Calculated properties

Within r²SCAN+rVV10, HoOCl (space group #166) (orbitals: Cl Ho O) (remark: 4f levels left out) is found to have a computed minimum vertical gap of the isolated monolayer minus its band gap of 0.36 eV, a monolayer ionization potential of 8.35 eV, a ΔE$_{vac}$ across an isolated layer of 0.00 eV, a computed bandgap difference ΔE$_g$ (isolated layer minus bulk crystal) of 0.10 eV and an exfoliation energy of 13.4 meV/Å^2.